We ran r²SCAN with semicore states on an O atom (bonded to 1 Ga and 2 Zn at 1.83 to 2.02 Å) in low-density a-InGaZnO₄ model with ρ = 4.75 g·cm⁻³ (quenched, defect-free, sample ID 6) (remark: such values missed their lab check; a learned potential made the glass) and found that its quadrupole coupling C_Q of ¹⁷O is 4.65 MHz.